Computed values

[r2SCAN] hafnium zirconium tantalum sulfide (HfZr2TaS8), sheet: average DOS within approximately ±0.4 eV of the Fermi level = 0.307 states/eV per atom
[PBEsol] TaNbCo4 intermetallic in F-43m: average DOS within approximately ±0.4 eV of the Fermi level = 1.455 states/eV per atom